{"compound": "LuF3 (lutetium fluoride)", "space_group": "R-3c", "method": "HSE06 hybrid DFT", "calculated least direct gap [eV]": 9.22}
{"compound": "Ba2Cd2Sb3", "space_group": "C2/m", "method": "HSEsol", "calculated least direct gap [eV]": 0.49, "calculated band gap with spin-orbit coupling [eV]": 0.39, "density [g/cm³]": 6.22, "energy above competing phases [meV/atom]": -5}
{"compound": "LiScO2", "space_group": "I41/amd", "method": "HSE06 hybrid DFT", "calculated least direct gap [eV]": 5.79}
{"compound": "TlSbTe2 (thallium antimony telluride)", "space_group": "P-1", "method": "HSE06 hybrid DFT", "calculated least direct gap [eV]": 0.82, "calculated band gap with spin-orbit coupling [eV]": 0.60}
{"compound": "BiOF (bismuth oxyfluoride)", "space_group": "I4_122", "method": "HSE06 hybrid DFT", "calculated least direct gap [eV]": 4.75, "density [g/cm³]": 3.65, "energy above competing phases [meV/atom]": 186, "observed": "BiOF (E0_1 type, P4/nmm): density = 9.1 g/cm³; BiOF (P4/nmm): band gap = 3.6 eV (approximate value)"}
{"compound": "YbCl2 (ytterbium(II) chloride)", "space_group": "P6_3mc", "method": "HSE06 hybrid DFT", "calculated least direct gap [eV]": 3.36}
{"compound": "Cs4LiCl5", "space_group": "P4/m", "method": "HSE06 hybrid DFT", "calculated least direct gap [eV]": 6.34}
{"compound": "Tl4ICl3", "space_group": "R3m", "method": "r2SCAN+rVV10", "calculated least direct gap [eV]": 2.41}
{"compound": "Na2SnS3", "space_group": "C2/m", "method": "HSEsol", "calculated least direct gap [eV]": 2.83, "density [g/cm³]": 3.48, "energy above competing phases [meV/atom]": -38, "observed": "Na2SnS3 (α (low-temperature), monoclinic, C2/c): density = 3.43 g/cm³ (calculated from X-ray cell)"}
{"compound": "cubic CsPbF3", "space_group": "Pm-3m", "method": "HSE06 hybrid DFT", "calculated least direct gap [eV]": 3.92, "density [g/cm³]": 5.71, "energy above competing phases [meV/atom]": 8, "observed": "density = 6 g/cm³"}
{"compound": "Rb2PdAs2", "space_group": "Cmcm", "method": "HSEsol", "calculated least direct gap [eV]": 1.76, "density [g/cm³]": 4.72, "energy above competing phases [meV/atom]": -92}
{"compound": "Cs4Mn3V4O15", "space_group": "C2/m", "method": "r2SCAN meta-GGA", "calculated least direct gap [eV]": 1.34}
{"compound": "Na2CuTe2", "space_group": "I4/mmm", "method": "HSE06 hybrid DFT", "calculated least direct gap [eV]": 0.71}
{"compound": "PbSb2Te4", "space_group": "R-3m", "method": "HSE06 hybrid DFT", "calculated least direct gap [eV]": 0.61}
{"compound": "NaTaCl6 (sodium tantalum chloride)", "space_group": "P312", "method": "HSE06 hybrid DFT", "calculated least direct gap [eV]": 4.05}
{"compound": "PdPt3S4", "space_group": "Cmmm", "method": "HSEsol", "calculated least direct gap [eV]": 1.53, "calculated band gap with spin-orbit coupling [eV]": 1.21, "density [g/cm³]": 9.35, "energy above competing phases [meV/atom]": 1}